First-principles data

1. orthorhombic KB$_4$C$_2$N$_3$ [Cmcm]: r²SCAN density 1.81 g/cm³, energy above competing phases 8 meV/atom, cohesive energy 6.42 eV/atom
2. rhombohedral Ti$_5$Pt$_2$C$_4$ [R$\bar{3}$m]: r²SCAN formation energy -0.92 eV/atom
3. rhombohedral Sr$_2$Mg$_2$ON$_2$ [R$\bar{3}$m], (01$\bar{1}$5) surface plane: r²SCAN ionization potential 2.99 eV
4. triclinic CuMn$_2$AlO$_6$ [P$\bar{1}$]: r²SCAN+U bulk modulus 114 GPa
5. orthorhombic Cd$_2$ZnSe$_2$S [Cmc2$_1$]: HSE06+D3 formation energy -0.76 eV/atom
6. ScHf2NbCo8 [R3m]: r²SCAN bulk modulus 178 GPa
7. cubic KBa$_{12}$Sr$_3$Ir$_8$Ta$_8$O$_{48}$ [F$\bar{4}$3m]: r²SCAN formation energy -2.64 eV/atom
8. fcc iridium, (1 1 1) surface plane: RPA, on RPBE's structures adsorption energy of CO in the RPA -1.63 eV
9. Mn3Pd [Pmmm]: r²SCAN shear modulus 44 GPa, Young's modulus 115 GPa
10. Nb₃RuPtB₄ [#59]: PBEsol bulk modulus 290 GPa
11. monoclinic PbSnSeS [Cm]: vdW-DF3-opt2 formation energy -0.50 eV/atom
12. TaWCN [Pmm2]: PBEsol density 15.49 g/cm³, energy above competing phases 42 meV/atom, states at Fermi level 0.09 per eV per atom
13. triclinic CsK$_2$SnBS$_5$ [P$\bar{1}$]: r²SCAN+rVV10 mean surface energy of the equilibrium shape 0.24 J/m², share of the equilibrium shape on its main form of face 32 %, flatness of the equilibrium shape 1.27, elongation of the equilibrium shape 1.11, sphericity of the equilibrium shape 0.88, formation energy of a 5 nm particle -1.012 eV per atom
14. alpha-Zn2V2O7 [C2/c], (11-1) surface: HSE06, as a correction to r²SCAN+rVV10 (remark: about 0.5 eV more on a face of like energy) ionisation energy by HSE06 8.17 eV, electron affinity by HSE06 at the most stable face 4.22 eV
15. tetragonal Cd$_2$SnSe$_4$ [I$\bar{4}$]: r²SCAN+rVV10 magnetic moment 0.00 μB/atom
16. orthorhombic Cu$_2$GaS$_3$ [Fdd2]: r²SCAN density 4.46 g/cm³, energy above competing phases -5 meV/atom, cohesive energy 3.83 eV/atom, states at Fermi level 0.45 per eV per atom
17. monoclinic aluminium sulphide (Al$_2$S$_3$) [C2/m]: r²SCAN formation energy -1.22 eV/atom [experimental value: Al2S3 (P61): formation enthalpy = -172.9 kcal/mol (298 K, combustion microbomb calorimetry)]
18. tetragonal Ti$_4$W$_8$Au$_3$ [I4mm]: r²SCAN volume 16.1 Å³/atom
19. orthorhombic Pb$_3$Hf$_2$O$_{10}$ [Pbcn], gap: G0W0, wavelength: 589, thickness: 500: r²SCAN with independent particles and G0W0's gap spread of the onset of absorption between polarisations 0.19 eV, absorption coefficient at 589 nm 4.34 per μm, limiting solar efficiency of a film 500 nm thick 24.2 %, electronic permittivity by independent particles 5.30
20. tetragonal CuAl$_2$VN$_4$ [I$\bar{4}$2m], (1 1 0) surface plane: r²SCAN ionization potential 6.00 eV
21. tetragonal Mg$_2$ZnF$_6$ [P4$_2$/mnm]: r²SCAN density 3.80 g/cm³, energy above competing phases 1 meV/atom, cohesive energy 4.55 eV/atom
22. trigonal yttrium oxyselenide (Y$_2$O$_2$Se) [P$\bar{3}$m1]: r²SCAN formation energy -3.42 eV/atom
23. tetragonal Pd$_2$Cd$_2$Al [I4/mmm], (0 0 1) surface plane: RPBE adsorption energy of O by RPBE 0.96 eV
24. trigonal CsHf$_2$P$_3$ [P$\bar{3}$m1]: r²SCAN+rVV10 formation energy -1.11 eV/atom
25. Gd2Mo3O12 [P213]: r²SCAN shear modulus 14 GPa, Young's modulus 37 GPa
26. triclinic NaSiTe$_2$ [P$\bar{1}$]: r²SCAN+rVV10 bulk modulus 16 GPa
27. Zn2AlSiPSe4 [C222]: r²SCAN formation energy -0.73 eV/atom
28. hexagonal Co$_3$Ni$_3$GeP$_2$ [P$\bar{6}$2m]: LDA formation energy -0.51 eV/atom
29. tetragonal Ba$_4$SiTe$_2$ [I$\bar{4}$2d]: r²SCAN+rVV10 calculated band gap 0.74 eV
30. Na2Nb3O6 [P63/mcm]: r²SCAN shear modulus 82 GPa, Young's modulus 203 GPa
31. tetragonal silicon diselenide (SiSe$_2$) [I$\bar{4}$2d], substitutional Al impurity at the Si site: the study of a defect (r²SCAN, against HSE06's band edges, with one trapped carrier's self-interaction removed) defect's formation energy in mid-gap, under the growth that favours it -0.18 eV
32. triclinic Lu$_3$V$_7$SbSiO$_{24}$ [P1]: HSE06 largest atomic moment 0.74 μB, magnetisation 0.00 T, lead of parallel spins over the best other order -1.1 meV per magnetic atom